Computed values

| compound | space group | functional | E_form [eV per atom] |
|---|---|---|---|
| Y2MoO6 | C2/c | r2SCAN+U | -3.18 |